Simulation summary

Formula & Space group & Case & Functional & Remark & Result \\
\hline
α-quartz SiO2(0001) with 9.7 geminal silanols per nm² & - & etch step (*O)SiF3 + H(g) → *O• + SiHF3(g) (H• breaking the last Si-O back bond, from the Si side; once the site has reacted with 1 HF), 1.44 nm² cell & HSE06-D3(BJ)//r2SCAN+rVV10 & - & theoretical gap of the thin slab with its surface states (before the step) 7.45 eV; highest occupied level of the slab (before the step, relative to vacuum) -9.12 eV; lowest unoccupied level of the slab (before the step, relative to vacuum) -1.66 eV; theoretical gap of the thin slab with its surface states (at the transition state) 2.64 eV; theoretical gap of the thin slab with its surface states (after the step, with any gaseous product gone) 3.16 eV; highest occupied level of the slab (after the step, with any gaseous product gone, relative to vacuum) -9.05 eV \\
atomic Ir adsorbed on Al/Ir-terminated IrAl(110) precovered with 4.9 AlCl per nm² & - & slab area 1.02 × 10⁻¹⁴ cm² per cell & rev-vdW-DF2 & the layer rearranges into a higher form than its reference, and a lower one may exist & net Bader charge on the adsorbate -2.04 e; work function change on adsorption -0.12 eV; highest harmonic wavenumber of the adsorbate 157 cm-1 \\
HfSi2 & Cmcm & C49 structure, axes c < a < b, in tension along [001], other stresses relaxed & r²SCAN & - & transverse strain (along [100], at 1% tensile strain) -0.3 %; transverse strain (along [100], at 2.5% tensile strain) -0.7 %; transverse strain (along [100], at 5% tensile strain) -1.2 %; transverse strain (along [100], at 7.5% tensile strain) -1.7 %; transverse strain (along [100], at 10% tensile strain) -2.2 % \\
a-InZnO (In:Zn = 5:1) & - & O atom (neighbours In at 2.08 Å (which has 6 O), In at 2.10 Å (5 O), In at 2.14 Å (6 O); 2.75 Å from the defect) at interstitial H (charge -1; as H on metal; nearest metals In at 1.9 Å, In at 2.0 Å, Zn at 2.7 Å, In at 3.2 Å and In at 3.4 Å) & r²SCAN & not checked against measurements; a learned potential made the glass; usually not the lowest form at this charge; without the cell's charged background, about 0.2 eV higher per unit of positive charge; with the core hole its sign may differ & initial-state O 1s binding-energy shift (relative to its element's mean in the defect-free film) -0.45 eV; initial-state O 1s binding-energy shift (relative to the same atom without the defect) -0.65 eV \\
AlSb (aluminium antimonide) & F-43m, no. 216 & lattice Al atom given an initial recoil energy, 4-fold coordinated by Sb, 144 atoms in the cell, 0 K, knock-on direction ≈3° from [111] and 3° from an outward bond vector, Sb atom 2.7 Å ahead and 0.1 Å off that line, one run with recoil energy 13.1 eV & r2SCAN molecular dynamics & - & distance of the struck atom from its site (at 408.19 fs) 5.38 Å; distance of the struck atom from its site (at 607.85 fs) 5.20 Å; distance of the struck atom from its site (at 914.64 fs) 5.11 Å \\
vacuum-separated Hf$_{0.5}$Zr$_{0.5}$O$_2$ (010) slab containing 6 cation layers and constructed from the monoclinic structure (space group P21/c) & - & alternating Hf and Zr planes, +3% biaxial strain, clean surfaces & one-shot HSE06 on r2SCAN+rVV10 orbitals and geometries & not checked against measurements; the k-mesh can miss a band edge & electron affinity (from the bulk band edge, mean of both faces) 3.33 eV \\
O on As's site near the interface of Al2O3 on As-terminated In0.5Ga0.5As(001) & - & 9.4 Å into the In0.5Ga0.5As from interface 2, the lower As-terminated (001) face of In0.5Ga0.5As against Al2O3, at a site bonded to 2 Ga + 2 In & r²SCAN & one site in one model; one charge is only metastable; the same calculation in HSE06 missed its lab check & transition level above valence band of In0.5Ga0.5As (+1/0) 0.58 eV; transition level above valence band of In0.5Ga0.5As (+1/-1) 0.47 eV; transition level above valence band of In0.5Ga0.5As (0/-1) 0.35 eV \\
Si$_2$N$_2$O (amorphous) & - & reaction Si-N + CH3OH → Si-OCH3 + H-N of one molecule with one Si-N bond, at one Si–N bond (1.73 Å) chosen for its low-lying transition state, where the attacked Si has 1 O and 3 N neighbors and the leaving N has 3 Si, at 93° and 156° to the bond & PBE0-D3(BJ) on r2SCAN+rVV10 geometries & a learned potential made the glass; the attacked bond doesn't fully break & theoretical gap of the cell at Γ (in the product) 5.08 eV \\
clean (110) surface of molybdenum & - & surface Mo atom (bonded to 10 Mo, and to F of the adsorbate; 0.1 Å above the adsorbate-free surface's top heavy atom; one of 4 alike) beside intact adsorbed TaF5, adsorbed at a surface density of 0.89 × 10¹⁴ per cm² & r2SCAN on r2SCAN+rVV10 geometries & partly dissociated, with a bond stretched by over 18% & Bader charge of Mo (ground state) 0.16 e; Bader charge of Mo (with the core hole, counting its charge) -0.25 e; range of the initial-state Mo 3d5/2 shifts over the like atoms (highest less lowest) 0.20 eV \\
clean (101)-oriented anatase-type TiO$_2$ surface & - & C atom (bonded to 2 O and C) of intact adsorbed acetic acid, adsorbed at a surface density of 0.86 × 10¹⁴ per cm² & r2SCAN+rVV10 & - & shortest bond length C-O 1.24 Å; longest bond length C-O 1.30 Å; bond length C-C 1.49 Å; height above the adsorbate-free surface's top heavy atom 2.0 Å \\
a single Zr adatom on Au(111) & - & - & PBEsol & the same calculation in r2SCAN+rVV10 missed its lab check on metal adatoms; the adatom is metastable, as it's lower once it enters or rearranges the surface & adsorption energy from the free atom (negative if bound) -5.437 eV \\
pristine α-Al$_2$O$_3$(1-102) & - & etch step *OH + *OH → *O + H2O(g) (H2O forming from OH and a neighbouring OH; once the site has reacted with 2 HBr), simulation box with 1.22 nm² in-plane area & r2SCAN+rVV10 & - & O-H distance at the transition state (a bond that the reaction forms) 1.14 Å; O-H distance at the transition state (a bond that the reaction breaks) 1.37 Å; O-Al distance at the transition state (a bond that the reaction breaks, shortest of 3) 1.86 Å; O-Al distance at the transition state (a bond that the reaction breaks, longest of 3) 2.91 Å; lower bound on the transition state's imaginary frequency 698 cm-1 \\
InGaZnO$_4$:B (R3m) at a doping concentration of 7.7×10²⁰ cm⁻³ (6.25% of Zn replaced) & - & crystal with separate Ga and Zn layers, neutral dopants in a periodic supercell, undoped r2SCAN lattice parameters, C$_s$ site symmetry, without SOC & r²SCAN & not checked against measurements; another form is close in energy, and other methods may prefer it & dopant scattering potential for electrons (rms matrix element times cell volume, between states 0.60 Å⁻¹ apart and 1.09 eV from the band edge) 14 eV Å³ \\
reaction SiH2Cl2* → SiHCl2* + H* on Si-terminated MnP-type RhSi(011) (axes b < a < c) precovered with 4.4 CH2CHCH2 per nm² & - & slab area 1.58 × 10⁻¹⁴ cm² per cell & optB88-vdW//rev-vdW-DF2 & not checked against measurements; the layer rearranges into a higher form than its reference, and a lower one may exist & reaction energy (each species adsorbed separately) -0.13 eV \\
amorphous In-Ga oxide (In:Ga = 2:1) & - & O atom (bonded to 1 In and 2 Ga; 3.86 Å from the defect) at an O vacancy holding two H (charge +2; as one H on metal and a hydroxyl; the missing O was bonded to 1 In and 2 Ga; nearest metals Ga at 1.8 Å, Ga at 2.0 Å, In at 2.6 Å, In at 3.3 Å and In at 3.3 Å) & HSE06 on r2SCAN geometries & such values missed their lab check; a learned potential made the glass; includes a lasting rearrangement of the glass & quadrupole coupling C_Q of ¹⁷O 5.95 MHz \\
displacement of one H$_2$O from [Bi(C$_2$H$_5$NO$_2$)(OH)(H$_2$O)$_3$]²⁺(aq) by C$_2$H$_4$NO$_2$⁻(aq) to form [Bi(C$_2$H$_4$NO$_2$)$_2$(H$_2$O)$_3$]⁺(aq) & - & ligand, in any protonation state: glycinate & ωB97M-V/C-PCM//B3LYP-D4 with no outer waters & the same calculation in ωB97M-V/SMD missed its lab check & log10 of the binding constant at 25 °C 20.8 \\
TaN & P-6m2 & dissolved In, rich limits set by the pure elements or spontaneous vacancies, ignoring other compounds & PBEsol on r2SCAN geometries & the same calculation in r2SCAN missed its lab check; may not be converged with the cell's size; this route is in doubt & equilibrium activation energy of diffusion by N vacancies, from its most stable site (Ta-rich) 10.89 eV; equilibrium activation energy of diffusion by N vacancies, from its most stable site (N-rich) 18.90 eV \\
reaction NiCpN* → Ni(Cp)* + N* on Al-terminated NiAl(100) & - & - & optB88-vdW//rev-vdW-DF2 & the same calculation in rev-vdW-DF2 missed its lab check & activation barrier from the adsorbed reactant 0.46 eV \\
the aqueous cleavage of the Zn-O bond of Zn(OH)(H2O)2-OIn(OH)2(H2O) (a cluster model of an oxide of In, Ga, Zn or Sn, such as IGZO or ITO) by HF & - & 3 further explicit waters, etchant at 1 mol/L, a path on which the metal first binds the new group & r2SCAN-D4/SMD//B3LYP-D4 & this method missed its lab check; includes the metal's uptake of water; the metal may hold too few waters; forms with a further bridge, which can be much lower, were left out & Gibbs energy of the reactant complex relative to the separated reactants (25 °C) -45.9 kJ/mol; Gibbs energy of the first transition state relative to the separated reactants (Zn-F forms, 25 °C) -31.0 kJ/mol; Gibbs energy of the intermediate relative to the separated reactants (with the bond whole and a new group other than water on the metal, 25 °C) -53.3 kJ/mol; Gibbs energy of the second transition state relative to the separated reactants (Zn-O forms and Zn-O breaks, 25 °C) -16.5 kJ/mol; Gibbs energy of the product complex relative to the separated reactants (25 °C) -42.5 kJ/mol \\
a-InZnO (In:Zn = 1:5) & - & O atom (bonded to 2 In and 2 Zn; 3.82 Å from the defect) at an O vacancy with one H 4.0 Å away (charge -1; as H on metal; the missing O was bonded to 4 Zn; the metals nearest to the vacant site are In at 1.9 Å, Zn at 2.0 Å, Zn at 2.0 Å, Zn at 2.0 Å and In at 3.2 Å) & HSE06 on r2SCAN geometries & such values missed their lab check; a learned potential made the glass; it may ionize in a larger cell; metals trap two of the electrons, and in HSE06 such forms are almost never as stable as charge +1; the sign means little, as η is near 1 & quadrupole coupling C_Q of ¹⁷O -2.93 MHz \\
amorphous HfO$_2$ on an amorphous Al$_2$O$_3$ substrate & - & Al atom (bonded to 1 H at 1.64 Å and 3 O at 1.74 to 1.78 Å; bonded to the added H; 0.2 Å into the amorphous Al2O3 from the interface) at an O vacancy with added H (charge -1; 0.3 Å into the amorphous HfO2 from the interface) in a stack & HSE06 & one small model of the interface; includes a wider rearrangement of the stack & intrinsic-atomic-orbital (IAO) charge of Al (ground state) 1.19 e \\
4H-SiC & P63mc & Rh on Si's site, 4H polytype, charge -1, spin 1, on the hexagonal site of Si, about Cs symmetry, nucleus: Rh with 4 C at 2.01 to 2.08 Å, part of the defect and with the most spin & PBEsol on HSE06 geometries & the ground state is unsure & net spin on the atom (in its Voronoi cell) 0.730 electrons \\
monoclinic hafnium(IV) oxide & P2$_1$/c, no. 14 & Ca-Cu pair (Ca$_\text{Hf}$–Cu$_\text{i}$), charge 0, spin 1/2, about C1 symmetry, nucleus: Cu with 4 O at 1.90 to 1.94 Å, 1 Ca at 2.52 Å and 1 Hf at 2.58 Å, part of the defect and with the most spin & r2SCAN on HSE06 geometries & transition-metal guests' couplings missed their lab check; the orbital term is left out, and may be large & axial ⁶³Cu hyperfine coupling b (A∥ = a + 2b) -230 MHz \\
C (carbon) & Fd-3m, no. 227 & Ge-N pair (Ge$_\text{C}$–N$_\text{C}$), charge 0, spin 1/2, about Cs symmetry, nucleus: Ge with 1 N at 1.73 Å and 3 C at 1.77 to 1.79 Å, part of the defect, 2.69 Å from the atom with the most spin & HSE06 & the isotropic part lacks core polarization & principal ⁷³Ge hyperfine value (smallest in size) 0.50 MHz; principal ⁷³Ge hyperfine value (middle in size) 0.88 MHz; principal ⁷³Ge hyperfine value (largest in size) 1.45 MHz \\
wurtzite aluminium nitride & P6$_3$mc, no. 186 & Be-Sc pair (Be$_\text{Al}$–Sc$_\text{Al}$), charge 0, spin 1/2, about C1 symmetry, nucleus: Al with 4 N at 1.86 to 1.89 Å, 1.89 Å from the atom with the most spin & DD-PBE0 on HSE06 geometries & the isotropic part lacks core polarization & isotropic ²⁷Al hyperfine coupling a -26.6 MHz; axial ²⁷Al hyperfine coupling b (A∥ = a + 2b) 1.03 MHz \\
a-InGaO (In:Ga = 1:2) & - & Ga atom (bonded to 4 O; 2.86 Å from the defect) at an O vacancy (charge +2; the missing O was bonded to 2 In and 1 Ga; nearest metals Ga at 2.1 Å, In at 2.2 Å, In at 2.4 Å, Ga at 2.9 Å and Ga at 3.4 Å) & LAK on r2SCAN geometries & such values missed their lab check; a learned potential made the glass & quadrupole coupling C_Q of ⁷¹Ga -14.3 MHz \\
MoN & Pnma & Os on Mo's site, rich limits set by the pure elements or spontaneous vacancies, ignoring other compounds & optB86b-vdW on r2SCAN geometries & not checked against measurements; the perfect host can distort, which makes this less sure & solution energy (Mo-rich, Os from bulk Os) 2.61 eV; solution energy (N-rich, Os from bulk Os) 1.53 eV \\
reaction of H$_2$O$_2$ with Ge(OH)(GeH$_3$)$_2$(OGeH$_3$) in water to give Ge(OH)(OOH)(GeH$_3$)$_2$ and GeH$_3$(OH) & - & pure water as a continuum only, non-dissociated solutes at 1 mol/L & ωB97M-V/SMD//B3LYP-D4 & checked against only a few measurements & Gibbs energy of reaction at 25 °C 0.7 kJ/mol; electronic energy of reaction 5.2 kJ/mol \\
clean (111) surface of copper & - & band of the bend of CH bonded to two C (mixed with the bend of CH bonded to two C and Ru; bend of CH bonded to two C and Cu; one mode per cell) at the reacting site after the step RuCp2 → Ru(C5H5)* + C5H5*, computational cell 0.9 nm² in area & r2SCAN+rVV10 & not checked against measurements; the product may have lower forms & infrared intensity (per cell, field normal to the surface) 0.4 km/mol \\
the reaction AlFI3* → AlFI2* + I* on Al-terminated D023-ZrAl3(110) & - & - & rev-vdW-DF2 & this method missed its lab check & activation barrier from the adsorbed reactant 0.37 eV \\
reaction [Ag(C$_2$H$_7$NO)(H$_2$O)]⁺(aq) ⇌ [Ag(C$_2$H$_7$NO)(OH)](aq) + H⁺(aq) & - & ligand, in any protonation state: ethanolamine & ωB97M-V/C-PCM//B3LYP-D4 with no outer waters and a literature proton hydration energy & the same calculation in ωB97M-V/SMD missed its lab check & pKa at 25 °C 11.0 \\
the reaction CoF2* → CoF* + F* on Co/Si-terminated CoSi2(110) & - & - & RPBE//rev-vdW-DF2 & - & activation barrier from the adsorbed reactant 0.37 eV \\